Calculated properties

With binary-encounter-Bethe (BEB) theory on G0W0 levels//ωB97X-D3(BJ), we obtain for gaseous SiO(OH) (name: hydroxooxosilicon) (remark: this method missed its lab check) a peak total electron-impact ionization cross section of 6.51 Å².
Calculations on an isolated slab with 8 metal-atom layers built from bulk ferroelectric Pca21 Hf₀.₅Zr₀.₅O₂ in the (101) orientation (polar axis c, Hf and Zr in alternate planes, at -1.5% biaxial strain, with 1 × (OH⁻ added on the positive face and H⁺ added on the negative face) per 36 Å² cell) with r²SCAN on r²SCAN+rVV10 geometries (remark: not checked against measurements; the bare film is only metastable) yield an energy change from the bare film (per pair of charges put on the faces, taking up H2O, negative if favorable) of -3.541 eV.
Calculations on the ligand transfer F* + AlCl(CH3)2 → Cl* + AlF(CH3)2, which hands Cl to a top Al atom (originally bonded to 5 F) on (112̄0) surface of α-AlF₃ (1.39 nm² cell) with ωB97M-V//r²SCAN+rVV10 (remark: r2SCAN+rVV10 missed its lab check on barriers; a higher saddle may lie on the way; a lower path may exist; a more strongly bound state lies off this path) yield an overall barrier (largest rise from any state to a later one, desorption included) of 2.03 eV.
Calculations on the etch step (*Ge)2(*GeH)GeCl + HCl(g) → (*Ge)2GeCl2 + *GeH2 (HCl breaking the Ge-Ge dimer bond) on (2×1)-reconstructed Ge(100) surface with each dimer atom capped by a single H (1.28 nm² cell) with rev-vdW-DF2//r²SCAN+rVV10 (remark: r2SCAN+rVV10 missed its lab check on barriers) yield an activation barrier (from the adsorbed state) of 1.38 eV, a transition-state energy (relative to the separated reactants) of 1.09 eV and a reverse barrier of 1.17 eV.
With BEEF-vdW on rev-vdW-DF2 geometries, we obtain for an ordered monolayer of the sulfonic acid C18H38O3S (R-SO3H → RSO3* + ½ H2, R = octadecyl) on bare Pt(111) (5 molecules per nm², 1 per cell) (remark: this kind of calculation missed its lab check; such changes were mostly too negative; includes a rearrangement of the surface) a change in work function on coating of -2.21 eV.
Calculations on a free-standing (0001) film of hexagonal La₂O₃, space group P-3m1, 6 cation layers thick (indexed on a 3.9 × 3.9 × 6.1 Å cell, 2×2 cell, bare, doped with 1 Sc for La per 53 Å² cell, dopants in the outermost cation layer) with one-shot HSE06 on r²SCAN+rVV10 orbitals and geometries (remark: not checked against measurements; includes a lasting rearrangement of the host; the k-mesh can miss a band edge) yield an ionisation energy (face near the dopants) of 4.83 eV, an ionisation energy (far face) of 6.45 eV, an electron affinity (face near the dopants) of 1.38 eV, an electron affinity (far face) of 3.00 eV and a computed band gap (counting any surface states) of 3.5 eV.
With BEEF-vdW on rev-vdW-DF2 geometries, we obtain for an ordered monolayer of the phosphonic acid C4H11O3P (R-PO(OH)2 → RPO3* + H2, R = butyl) on bare (110)-oriented RuAl surface (3.99 molecules per nm², 1 per cell) (remark: not checked against measurements; r2SCAN+rVV10's magnetism here may be an artefact) a reaction energy per molecule (from the uncoated surface and the gas, negative if favourable) of -1.64 eV and a work function of the uncoated surface of 4.91 eV.
Calculations on an O atom (in CH3O3S; bonded to S, and to Ti of the surface; one of 2 alike) of the adsorbed product of the step OH* + MeSO3H → O3SMe* + H2O on hydroxylated anatase TiO₂(001) surface (4.7 terminal OH/nm²) (coverage 0.78 per nm²) with PBEsol ΔSCF on r²SCAN+rVV10 geometries (remark: not checked against measurements; the real surface's full reconstruction is left out; the product may have lower forms) yield a core-level O 1s binding-energy shift (relative to O bonded to S in gaseous MeSO3H) of -0.73 eV.
Calculations on Zn_Al-O_N in wurtzite aluminum nitride (space group P6₃mc) (charge +1, spin 1/2, about Cs symmetry, nucleus: N with 3 Al at 1.86 to 1.90 Å and 1 Zn at 1.92 Å, 3.26 Å from the atom with the most spin, mean of 2 alike) with hybrid DFT (HSE06) yield an isotropic ¹⁴N hyperfine coupling a of 3.17 MHz, an axial ¹⁴N hyperfine coupling b (A∥ = a + 2b) of 5.31 MHz, a quadrupole coupling eQVzz/h of ¹⁴N of 1.48 MHz, a field-gradient asymmetry η of 0.25, a net spin on the atom (in its Voronoi cell) of 0.100 electrons and a net s spin on the atom (in its PAW sphere) of 0.003 electrons.
With PBEsol ΔSCF on HSE06 geometries, we obtain for an Al atom (bonded to 1 F at 1.73 Å and 4 O at 1.80 to 1.96 Å; bonded to the added F; 1.7 Å into the amorphous Al2O3 from the interface) at an O vacancy with added F (charge +1; 1.4 Å into the amorphous Al2O3 from the interface) in a stack of Al₂O₃ (amorphous) on In₂O₃(001) (bixbyite) (remark: atoms' shifts narrowly missed their lab check; one small model of the interface; the frozen core made Al's shifts 12% off in test molecules) a core-level Al 2p binding-energy shift (relative to the same atom without the defect) of 0.56 eV, an initial-state part of the Al 2p shift (relative to the same atom without the defect) of 0.48 eV and a final-state (screening) part of the Al 2p shift (relative to the same atom without the defect) of 0.08 eV.
With LAK on r²SCAN geometries, we obtain for heavily doped AlSb (F-43m) with 1.56% substitution of Al by Be ([Be] = 2.7×10²⁰ cm⁻³) (periodic array of neutral dopants, at the undoped r2SCAN+rVV10 lattice, no spin-orbit coupling) (remark: not checked against measurements) a Fermi level below the valence band edge of 0.114 eV and a Fermi level below the conduction band edge of 1.741 eV.
Calculations on an O atom (of a hydroxyl; neighbours In at 2.22 Å (which has 6 O), In at 2.23 Å (6 O); H at 0.968 Å; 0.97 Å from the defect) at interstitial H (charge -1; as a hydroxyl; nearest metals In at 2.5 Å, In at 2.6 Å, In at 2.8 Å, In at 2.9 Å and In at 3.3 Å) in amorphous In-Zn oxide (In:Zn = 1:2) with r²SCAN ΔSCF (remark: a learned potential made the glass; metals trap two of the electrons, and in HSE06 such forms are almost never as stable as charge +1; includes a lasting rearrangement of the glass; without the cell's charged background, about 0.2 eV higher per unit of positive charge) yield a core-level O 1s binding-energy shift (relative to its element's mean in the defect-free film) of 1.45 eV.
With DFT (r2SCAN), we obtain for a Ga atom (bonded to 4 O; to 5 O without the defect; 3.71 Å from the defect) at an O vacancy holding two H (charge 0; as two H on metals; the missing O was bonded to 3 In and 1 Ga; nearest metals Ga at 1.9 Å, In at 2.3 Å, In at 2.4 Å, In at 2.8 Å and Zn at 3.3 Å) in low-density amorphous InGaZnO₄ (5.53 g/cm³) (remark: not checked against measurements; a learned potential made the glass; includes a lasting rearrangement of the glass; with the core hole its sign may differ) an initial-state Ga 1s binding-energy shift (relative to its element's mean in the defect-free film) of -0.14 eV and an initial-state Ga 1s binding-energy shift (relative to the same atom without the defect) of -0.21 eV.
With HSE06 on r²SCAN geometries, we obtain for an O atom (bonded to 2 In and 1 Ga; 3.32 Å from the defect) at an O vacancy with one H 2.3 Å away (charge -1; as H on metal; the missing O was bonded to 1 In, 2 Ga and 1 Zn; the metals nearest to the vacant site are Ga at 1.6 Å, In at 1.7 Å, Ga at 2.5 Å, Zn at 2.6 Å and In at 3.7 Å) in amorphous In-Ga-Zn oxide (In:Ga:Zn = 1:2:1) (remark: such values missed their lab check; a learned potential made the glass; metals trap two of the electrons, and in HSE06 such forms are almost never as stable as charge +1) a quadrupole coupling C_Q of ¹⁷O of 4.43 MHz.
With PBEsol ΔSCF on r²SCAN+rVV10 geometries, we obtain for a C atom (bonded to H and 2 C; C-C 1.34 to 1.48 Å; one of 2 alike) of intact adsorbed aniline on bare silicon (111) in the adatom and rest-atom (2×2) reconstruction (coverage 0.65 per nm²) (remark: the real surface's full reconstruction is left out; less sure, as electrons probably drifted into a level that the hole pulls down) a core-level C 1s binding energy (from the vacuum level of the adsorbate-free surface, calibrated to one measured line) of 288.90 eV.
With r²SCAN on r²SCAN+rVV10 geometries, we obtain for a Ta atom (in C6H19N3OTa; bonded to 3 N and O, and to 2 O of the surface) of the adsorbed product of the step O-Ta(NMe2)4* + H2O → O-Ta(NMe2)3(OH)* + HNMe2 (earlier: Ta(NMe2)5 binds at O-H and loses NMe2 as HNMe2) on amorphous Ta₂O₅ surface with OH at an areal density of 4.7 nm⁻² (coverage 0.79 per nm²) (remark: one small patch, and a learned potential made the glass; the surface is metastable, as it has a lower form; the product may have lower forms) a Bader charge of Ta (ground state) of 2.69 e, a Bader charge of Ta (with the core hole, counting its charge) of 2.44 e and an adsorbate's gain of Bader electrons with the core hole (which overstates the charge transfer) of 0.24.
With r²SCAN+rVV10, we obtain for vacancy-compensated Y-doped Pca2₁ HfO₂, Y on 6.25% of cation sites and vacancies on 1.56% of O sites ((111) film at +2% biaxial strain, one quasi-random Hf30Y2O63 cell, uniform polarization reversal through the tetragonal structure) (remark: not checked against measurements; the tetragonal structure is distorted) a switching barrier of 47.0 meV per formula unit, an energy of the reversed state relative to the start, with the dopants left in place of 14.2 meV per formula unit, a spontaneous polarization (half the charge switched along c) of 43.8 μC/cm² and a spontaneous polarization (normal to the film) of 24.9 μC/cm².
Calculations on cleavage along a (111) plane doped with Os at Ir sites in cubic iridium (Ir) (space group Fm3̄m) (3.91 Os per nm² or 1 per 4 primitive cells of the plane, neutral cell, cut between atomic planes 2.22 Å apart) with DFT (r2SCAN) yield a rigid separation energy (rigidly separated, far apart) of 5.346 J/m².
With r²SCAN+rVV10//rev-vdW-DF2, we obtain for the reaction AlH2(Me-amd)* → AlH(Me-amd)* + H* on Al-terminated Ni2Al3(10-11) (Me-amd: N,N'-dimethylacetamidinate) (remark: this method puts whole depositions too far uphill) a reaction energy (each species adsorbed separately) of 0.06 eV.
With PBEsol at r²SCAN's lattice, we obtain for Fe_Ga-B_Ga in wurtzite gallium nitride (space group P6₃mc) (charge 0, C1 symmetry) a mean distance from B to 4 N neighbours (for the defect's B) of 1.658 Å.
With PBEsol on r²SCAN+rVV10 geometries, we obtain for a free-standing (001) film of 6 cation layers cut from antipolar orthorhombic (Pbca) ZrO2 (indexed on a 10.1 × 5.3 × 5.1 Å cell, bare, doped with 2 Y for Zr and 1 O vacancy per 53 Å² cell, dopants in the second cation layer) (remark: not checked against measurements) a solution energy (taking up bixbyite Y2O3 and giving off monoclinic ZrO2) of -0.276 eV per Y and a change on doping in the vacuum-level step (face near the dopants minus far face) of 1.02 eV.
Calculations on a shorted FeCAP made of (001)-oriented Pca21 HfO₂ and (111)-oriented, titanium-terminated TiN electrodes (8 cation planes thick, rock-salt TiN strained to fit the film, abrupt single-domain model, polarization counted from cubic fluorite, with 1/2 O added for each outermost cation at its top interface, polarized toward the top interface) with PBEsol on r²SCAN+rVV10 geometries (remark: not checked against measurements) yield an out-of-plane electric field in the film (negative if it opposes the polarization) of -0.7 MV/cm.
With r²SCAN ΔSCF on r²SCAN+rVV10 geometries, we obtain for a C atom (bonded to 3 H and N; one of 2 alike) of intact adsorbed SiH3(NMe2) on TiN(100) (clean surface) (coverage 0.86 per nm²) (remark: its lab check passed, but had no case like this; the hole is probably overscreened in this small cell) a core-level C 1s binding energy (from the Fermi level, calibrated to one measured line) of 286.73 eV.
Calculations on a regular Si-N bond near the interface of Si3N4 on the polar faces of Al0.25Ga0.75N (1.1 Å into the amorphous Si3N4 from interface 2, the N face, (000-1), of Al0.25Ga0.75N against Si3N4, total charge 0, reaction: among the atoms of Si-N + a free H atom, a step that forms N-H) with DFT (r2SCAN) (remark: one path at one site in one model; an end point may not be fully relaxed; the start is hardly a minimum; not checked against measurements) yield an energy of the initial state relative to the neutral site alone and a free H atom of -0.38 eV.